formula; space group; method; width of hyperbolic range [eV]; mean interband ε2 from 800 to 2500 nm
Y2ScPd5Al2; P4/mbm; r2SCAN; 0.00; 27
tetragonal HfTiAs; I4/mmm, tetragonal; r2SCAN; 0.00; 30
tetragonal ordered Mg₀.₈Zn₀.₂In; P4/mmm, tetragonal; r2SCAN; 0.00; 43
Sr2Pt4GaSb3; P-4m2; r2SCAN; 0.00; 26
monoclinic Sc₄As₂SeS; P2/m, monoclinic; r2SCAN; 0.00; 2.1
TiRh6Ga; P4/mmm; r2SCAN; 0.00; 62
monoclinic Ag₂In₄Ga; C2/m, monoclinic; r2SCAN; 0.00; 75
orthorhombic Sc₃Au₁₁; Immm, orthorhombic; r2SCAN; 0.00; 45
Au7In2SnSb2; C2/m; r2SCAN; 0.00; 53
tetragonal CoNi₄Zn; P4/mmm, tetragonal; r2SCAN; 0.00; 58
hexagonal LaRhPdSn; P6̄m2, hexagonal; r2SCAN; 0.00; 22
orthorhombic Ba₂Cu₂Ga; Immm, orthorhombic; r2SCAN; 0.00; 29